Calculated properties

We ran rVV10 on Mo2SeTe3 [Pm] (+3% uniaxial strain along [100]) and found that its lowest optical phonon at the zone centre (negative if imaginary) is 89.44 cm⁻¹. When Sr2CuO3 [Immm] (-1.2% biaxial strain in the (001) plane) is calculated with HSE12, the lowest optical phonon at the zone centre (negative if imaginary) is 118.5 cm⁻¹. When VTiCN [R3m] (at 2.5 gigapascals) is calculated with PBEsol, the lowest optical phonon at the zone centre (negative if imaginary) is 203.0 cm⁻¹. When In2BiSe [R-3m] is calculated with HSE06, the lowest optical phonon at the zone centre (negative if imaginary) is 67.07 cm⁻¹. When inverse Heusler Fe₂CoGe is calculated with r2SCAN, the lowest optical phonon at the zone centre (negative if imaginary) is 217.9 cm⁻¹. When V₃Mo₂Ru [P4/mmm] is calculated with PBEsol, the lowest optical phonon at the zone centre (negative if imaginary) is 100.0 cm⁻¹, the resistivity from phonons at 300 K (in the basal plane) is 9.322 μΩ cm, the resistivity from phonons at 300 K (along c) is 13.24 μΩ cm, the electron-phonon coupling constant λ is 0.433 and the electrons' mean free path at 300 K is 8.394 nm. When Sr₃Mg₂Cu₂As₄ [P3̄m1] is calculated with PBEsol, the lowest optical phonon at the zone centre (negative if imaginary) is 55.36 cm⁻¹, the mean lattice thermal conductivity at 300 K is 4.230 W/(m K), the lattice thermal conductivity across the c axis at 300 K is 4.757 W/(m K), the lattice thermal conductivity along the c axis at 300 K is 3.176 W/(m K) and the mean lattice thermal conductivity at 300 K with a single isotope of each element is 4.271 W/(m K). When CsFeF₆ [R3̄m] (lattice fixed to that of CsOsF₆) is calculated with PBEsol, the lowest optical phonon at the zone centre (negative if imaginary) is 18.62 cm⁻¹. When W₂GaC [P6₃/mmc] (at 6 gigapascals) is calculated with PBEsol, the lowest optical phonon at the zone centre (negative if imaginary) is 62.56 cm⁻¹. We ran PBEsol on ilmenite-type zinc metasilicate and found that its lowest optical phonon at the zone centre (negative if imaginary) is 143.2 cm⁻¹, its mean lattice thermal conductivity at 300 K is 12.00 W/(m K), its lattice thermal conductivity across the c axis at 300 K is 13.81 W/(m K), its lattice thermal conductivity along the c axis at 300 K is 8.359 W/(m K) and its mean lattice thermal conductivity at 300 K with a single isotope of each element is 12.26 W/(m K). We ran PBEsol on CoSnO₂ [P6₃/mmc] and found that its lowest optical phonon at the zone centre (negative if imaginary) is 31.82 cm⁻¹. We ran r2SCAN on TiNbRu₃Ga [Amm2] and found that its lowest optical phonon at the zone centre (negative if imaginary) is 126.6 cm⁻¹. We ran MACE-MPA-0+D3(BJ) (machine-learned potential) on Au₂GeO₃ [Cc] and found that its lowest optical phonon at the zone centre (negative if imaginary) is 29.80 cm⁻¹. When Zr₂Ti₂PbAs [I4mm] (lattice fixed to that of Zr₂Ti₂PbSb) is calculated with PBEsol, the lowest optical phonon at the zone centre (negative if imaginary) is 81.81 cm⁻¹. When NbOsBi [F4̄3m] is calculated with HSE06, the lowest optical phonon at the zone centre (negative if imaginary) is 166.7 cm⁻¹. We ran SevenNet-0 (machine-learned potential) on MnVCo₆Si₄ [C2/m] (lattice fixed to that of MnVCo₆Ga₄) and found that its lowest optical phonon at the zone centre (negative if imaginary) is -25.48 cm⁻¹.